Computed values

crystal; symmetry; system; method; remark; result
Al₅PSb₄; #82; (001) plane strained biaxially by -1.2%; DFT-LDA; -; calculated smallest direct gap 1.392 eV
WPd₃; #139; +2% strain applied along the [110] axis; HISS; -; "density of states within about 0.2 eV of the Fermi level 0.452 states/eV per atom; mean Fermi velocity 5.757 10⁵ m/s; energy relative to the unstrained cell 5.035 meV/atom; uniaxial stress, positive in tension 5.387 GPa"
barium zirconate; #65; -; r²SCAN; -; lowest optical phonon at the zone centre (negative if imaginary) 65.06 cm⁻¹
CsKBr₂; #225; -; PET-OMat-S+D3(BJ) (machine-learned potential); -; "shear modulus (Hill average) 6.35 GPa; Young's modulus (Hill average) 16.86 GPa; elastic constant C11 34.19 GPa; elastic constant C12 7.36 GPa; elastic constant C44 3.65 GPa; Poisson's ratio (Hill average) 0.328"
K₂H₆PbO₆; #148; -; mBJ; -; calculated smallest direct gap 3.630 eV
Ti₂CuAg₃; #187; (112̄0) plane strained biaxially by +1.5%; optB88-vdW; -; calculated band gap 0.00 eV
GaAlBi₂; #160; -; GGA-PBEsol; -; formation energy 0.08 eV per atom
MgCuAl; #74; at p = 5 GPa; EAM (force field); -; volume 15.9 Å³ per atom
LiAgSe; #67; -; BLYP+D3(BJ); doubtful: it relaxed to a cell whose proportions differ from the given one's by over 8%; volume 20.2 Å³ per atom
LiCa2AgBr6; R3; +3% uniaxial strain along [1-100]; GGA-PBEsol; -; lowest optical phonon at the zone centre (negative if imaginary) 42.25 cm⁻¹
SbO₂At; #63; (001) plane strained biaxially by +2%; optB86b-vdW; -; density of states within about 0.2 eV of the Fermi level 0.433 states/eV per atom
CsRbSbF5; Amm2; -1.6% biaxial strain in the (100) plane; PET-MAD-S 1.6+D3(BJ) (machine-learned potential); -; volume 19.3 Å³ per atom
BaPbCdO₂Cl₂; #8; -; SevenNet-l3i5 (machine-learned potential); -; volume 24.3 Å³ per atom
Cs₂KMoBrF₅; #107; (001) plane strained biaxially by +3%; r2SCAN+D3(BJ)-ATM; -; net magnetic moment 0.30 μB per atom
molybdenum mononitride; #194; +1.5% [0001] uniaxial strain, lateral dimensions fixed; r²SCAN; -; "mean distance to the nearest neighbour 2.168 Å; shortest distance from Mo to its first shell of neighbours 2.147 Å; longest distance from Mo to its first shell of neighbours 2.231 Å"
SrCaN₄; #5; +2% [010] uniaxial strain, lateral dimensions fixed; GGA-PBEsol; without LO-TO splitting; highest zone-center phonon frequency 1585 cm⁻¹